First-principles data

ZnFe<sub>3</sub>Sb<sub>12</sub> in R-3, no. 148
functional: r2SCAN
shortest Fe–Sb bond length: 2.54 Å
shortest Zn–Sb bond length: 2.75 Å

Cr<sub>2</sub>GaNa<sub>3</sub>S<sub>6</sub> in C2/m, no. 12
functional: r2SCAN
energy above hull (E<sub>hull</sub>): 39 meV/atom
atomisation energy per atom: 3.75 eV/atom
crystal density: 3.33 g/cm³

Sr<sub>3</sub>Ba<sub>3</sub>As<sub>4</sub>P<sub>2</sub> in P-62m, no. 189
functional: r2SCAN+rVV10
stiffness matrix element C<sub>11</sub>: 70.1 GPa
stiffness matrix element C<sub>12</sub>: 32.7 GPa
stiffness matrix element C<sub>13</sub>: 26.4 GPa
stiffness matrix element C<sub>33</sub>: 68.6 GPa
stiffness matrix element C<sub>44</sub>: 24.7 GPa

trigonal PbTlNaCl₆ in P-31c, #163
functional: r2SCAN+rVV10
average Bader volume of Na: 9.7 Å³
average Bader volume of Tl: 17.6 Å³
average Bader volume of Pb: 24.4 Å³
average Bader volume of Cl: 32.9 Å³

Cu<sub>5</sub>Sr<sub>2</sub>Ge<sub>3</sub> in Ibam, no. 72
functional: r2SCAN
bare intraband plasma frequency ħω_p: 3.31 eV
smallest principal value of unscreened ħω_p: 3.10 eV
position of the lowest plasmon resonance: 13.15 eV
−ε<sub>1</sub>/ε<sub>2</sub> at 633 nm: 0.60
fraction of incident sunlight absorbed by an opaque specimen: 37 %
daylight transmittance of a 10 nm film: 38 %

TaNb2B2 in P4/mbm
functional: r2SCAN
average Bader volume of Ta: 14.9 Å³
average Bader volume of Nb: 13.2 Å³
average Bader volume of B: 11.0 Å³

La2Ni4CuAs3 in P-4m2
functional: r2SCAN
average volume per atom: 16.6 Å^3/atom

AgSeO4 in Pnma
functional: r2SCAN
net magnetization: 0.00 μB/atom

NaFr<sub>3</sub>Br<sub>4</sub> in Cmmm, no. 65
functional: r2SCAN+rVV10
average Fr Bader charge: 0.84 e
average Na Bader charge: 0.90 e
average Br Bader charge: -0.85 e

RuBaO<sub>4</sub>F in P-1, no. 2
functional: r2SCAN
mean combined spin moment of each Ru atom and the polarization it induces: 1 μB

Zn<sub>3</sub>Ir in Pmmn, no. 59
functional: r2SCAN
rigidity modulus: 47.5 GPa
elastic modulus: 129 GPa
Poisson's coefficient ν: 0.36
crystal density: 11.8 g/cm³
inverse volume compressibility: 154 GPa
Ranganathan–Ostoja-Starzewski anisotropy index: 1.0

CuCs<sub>4</sub>Ge<sub>2</sub>O<sub>7</sub> in P-1, no. 2
functional: r2SCAN
average volume per atom: 22.1 Å^3/atom